orthorhombic Cd2MnSeTe2 [Imm2, No. 44], ε_biax = -3% in the (001) plane, all other strains zero; DFT-LDA (remark: doubtful: the gap is so narrow that the bands may be inverted); m_e*: 0.20 m_e
rhombohedral Al2InGaO6 [R3, No. 146]; GLLB-SC; m_e*: 0.36 m_e